Crystal; Space group; Theory; Remark; Result
strontium stannate; No. 74; r²SCAN; has imaginary modes; "most imaginary phonon frequency -68 cm-1; highest phonon frequency 764 cm-1"
SnNi₂Zr₂; No. 127; r²SCAN; has imaginary modes; "most imaginary phonon frequency -71 cm-1; highest phonon frequency 251 cm-1"
Al₃YSrO₇; No. 35; r²SCAN; has imaginary modes; "most imaginary phonon frequency -35 cm-1; highest phonon frequency 976 cm-1; highest longitudinal phonon frequency at gamma 976 cm-1"
SiOF2; Pbcm; r2SCAN+rVV10; has imaginary modes; "most imaginary phonon frequency -25 cm-1; highest phonon frequency 1291 cm-1; highest longitudinal phonon frequency at gamma 1291 cm-1"
anti-Ruddlesden-Popper Sr₄P₂O; -; r2SCAN+rVV10; has imaginary modes; "most imaginary phonon frequency -22 cm-1; highest phonon frequency 480 cm-1; highest longitudinal phonon frequency at gamma 428 cm-1"
AgPbOBr; P4/nmm; r2SCAN+rVV10; has imaginary modes; "most imaginary phonon frequency -35 cm-1; highest phonon frequency 507 cm-1; highest longitudinal phonon frequency at gamma 506 cm-1"
silver orthophosphate; No. 121; r²SCAN; has imaginary modes; "most imaginary phonon frequency -39 cm-1; highest phonon frequency 1034 cm-1; highest longitudinal phonon frequency at gamma 1031 cm-1"
Re₂W₃Ba₈O₂₄; No. 166; r²SCAN; has imaginary modes; most imaginary phonon frequency -89 cm-1
GaPd₅As; No. 123; r²SCAN; has imaginary modes; "most imaginary phonon frequency -21 cm-1; highest phonon frequency 272 cm-1"
tantalum oxyphosphate; No. 62; r²SCAN; has imaginary modes; "most imaginary phonon frequency -52 cm-1; highest phonon frequency 1254 cm-1; highest longitudinal phonon frequency at gamma 1251 cm-1"
CrAg₂S₂F; No. 164; r²SCAN; has imaginary modes; "most imaginary phonon frequency -25 cm-1; highest phonon frequency 342 cm-1"
HfIn₂F₆; No. 12; r2SCAN+rVV10; has imaginary modes; "most imaginary phonon frequency -20 cm-1; highest phonon frequency 596 cm-1"
Sr2GaAsSe5; Cmc21; r2SCAN+rVV10; has imaginary modes; "most imaginary phonon frequency -83 cm-1; highest phonon frequency 284 cm-1; highest longitudinal phonon frequency at gamma 284 cm-1"
PuCsCl₆; No. 163; r2SCAN+rVV10; has imaginary modes; "most imaginary phonon frequency -32 cm-1; highest phonon frequency 331 cm-1"
BiAsTe₃; No. 11; r2SCAN+rVV10; has imaginary modes; "most imaginary phonon frequency -43 cm-1; highest phonon frequency 197 cm-1; highest longitudinal phonon frequency at gamma 196 cm-1"
CrGe₂F₆; No. 15; r2SCAN+U+rVV10; has imaginary modes; "most imaginary phonon frequency -158 cm-1; highest phonon frequency 586 cm-1; highest longitudinal phonon frequency at gamma 586 cm-1"